First-principles data

Task: estimate the rev-vdW-DF2 result for the band of the bend of SiH bonded to two N and O (mixed with the torsion of OH bonded to Si; the lower in wavenumber of 2 such; one mode per cell) at the reacting site after the step Hf-O-H* + SiH(NMe2)3 → Hf-O-SiH(NMe2)2* + HNMe2 (earlier: HfCl4 binds at O-H and loses Cl as HCl, then H2O replaces the grafted group's Cl with OH, releasing HCl (three times)) on α-cristobalite SiO2(101) with 4.9 single silanols per nm² (1.6 nm² cell) (remark: not checked against measurements; the product may have lower forms).
Answer: per-cell infrared absorption intensity for light polarized normal to the surface 7.6 km/mol